Computed values

Rb3LiAg2Si3Te9 in P213 | r2SCAN+rVV10 | calculated VBM–CBM gap 1.77 eV
Fe3Co3Rh2 in P4/mmm | DFT (r2SCAN) | elastic shear modulus 98 GPa | Young's modulus (Y) 254 GPa
bcc sulfur hexafluoride(411) in Im-3m | r2SCAN+rVV10 (remark: perhaps lowered by a distortion) | γ_surf 0.05 J m-2
Rh3Sn2Bi in P6mm | DFT (r2SCAN) | V/N 19.9 Å³ per atom
LuCuZn2Te4 in R3m | hybrid DFT (HSE06) | smallest vertical energy difference, up to 5 eV, between the electron band and the next band near the conduction band edge in HSE06 0.76 eV | HSE06 limited electron DOS mass 0.81 mₑ
K2NaTeSe2Cl(122) in Amm2 | r2SCAN+rVV10 | γ_surf 0.32 J m-2
CsGaTe2 in C2/c | an optimally tuned hybrid (PBE-based) | tuned short-range Fock exchange fraction α 33.4 % | ⟨r²⟩ − ⟨r⟩² of the Wannier function used for tuning 3.31 Å²
Y2HfS5 in Pnma | r2SCAN+rVV10 | net spin moment 0.00 μB per atom